Within CHGNet 0.3.0 (machine-learned potential), AgPd₂FeO₄ (space group C2/m, no. 12) (-3% biaxial strain parallel to (001)) is found to have a mean atomic volume of 13.9 Å³ per atom. Within CHGNet 0.3.0 (machine-learned potential), an ultrathin sheet of BiInSe₃ (both in-plane lattice constants changed by +1.6%) (remark: without LO-TO splitting) is found to have a highest phonon wavenumber at q = 0 (without LO–TO splitting) of 137 cm-1. Within PBE, an ultrathin sheet of GeS is found to have an electron affinity of 3.35 eV. SnSeTe (space group P3m1, no. 156) was studied in rev-vdW-DF2, where its average DOS within approximately ±0.2 eV of the Fermi level equals 0.554 states/eV per atom and its mean carrier speed at the Fermi energy equals 7.213 10⁵ m/s. Within PET-OMat-S (machine-learned potential), CoNi₂TeO₆ (space group R3, no. 146) is found to have a bulk elastic modulus of 154 GPa. Within PBE+D3(BJ), Sb₈Se₃S (space group P3m1, no. 156) (in the Bi₈Se₃S lattice) (remark: doubtful) is found to have an average DOS within approximately ±0.4 eV of the Fermi level of 0.468 states/eV per atom. Mg₂C₂O₃S₃ (space group C2, no. 5) was studied in PBE0@PBE, where its calculated band gap Eg equals 4.65 eV. NbNiAl₂ (space group I4̄m2, no. 119) was studied in MACE-MPA-0 (machine-learned potential), where its formation enthalpy equals -0.30 eV per atom.